Computed values

crystal  symmetry  case  functional  remark  result
Rb<sub>4</sub>Tl<sub>2</sub>PbHg<sub>8</sub>CdS<sub>16</sub>  F222  Ag interstitial (Ag<sub>i</sub>)  r2SCAN  -  single-atom silver binding energy in the host -0.23 eV; V(host + one Ag atom) − V(host) 29.3 Å3; net spin moment change of the simulation cell after inserting one silver atom 1 μ_B
Mg<sub>22</sub>SnTe<sub>24</sub>  Amm2  Ag interstitial (Ag<sub>i</sub>)  r2SCAN+rVV10  may include the filling of a band  single-atom silver binding energy in the host 0.09 eV
Zn<sub>6</sub>Ga<sub>5</sub>SbSe<sub>16</sub>  P-4  Ag interstitial (Ag<sub>i</sub>)  r2SCAN+rVV10  may include the filling of a band  single-atom silver binding energy in the host -0.22 eV
TaVO5  Pnma  interstitial Ag  r2SCAN  may include the filling of a band  single-atom silver binding energy in the host -1.22 eV
ordered In<sub>2</sub>Se<sub>2.5</sub>S<sub>0.5</sub>  I-4m2  Ag interstitial (Ag<sub>i</sub>)  r2SCAN+rVV10  may include the filling of a band  single-atom silver binding energy in the host 0.46 eV
Mg<sub>2</sub>HfTe<sub>4</sub>  P4<sub>1</sub>22  Ag interstitial (Ag<sub>i</sub>)  r2SCAN+rVV10  may include the filling of a band  single-atom silver binding energy in the host -0.80 eV
MgIn<sub>2</sub>Te<sub>4</sub> (magnesium indium telluride)  I-4  Ag interstitial (Ag<sub>i</sub>)  r2SCAN+rVV10  may include the filling of a band  single-atom silver binding energy in the host -1.14 eV